Calculated properties

compound; space group; method; remark; electron effective mass m* [mₑ]
Rb2AcYTe4; P2/m; rMGGAC; doubtful; 0.54
ordered Ga0.2Al0.8P0.2As0.8; Imm2; r²SCAN+D3(BJ)-ATM+SOC; doubtful; 0.33
HfSnPtS6; P3m1; rVV10; -; 0.52
ordered AlAs0.5Sb0.5; R3m; SG4; -; 0.10
Cu2AgAl3S6; C2; PBEsol; -; 0.21
MgHfO3; R-3; MS0; -; 2.11
Cu2ZnSiS3Se; Cm; PBEsol; -; 0.17
CuIn2PS2; I-4m2; r2SCAN; doubtful: the gap is so narrow that the bands may be inverted; 0.06
Cd2SrS3; Immm; PBEsol; -; 0.14
Na2TiTeO6; Fm-3m; mBEEF; -; 0.43
Rb2MgSiSe4; I-42m; PBEsol; doubtful; 0.23
RbAlO2; I-42d; r2SCAN; -; 0.39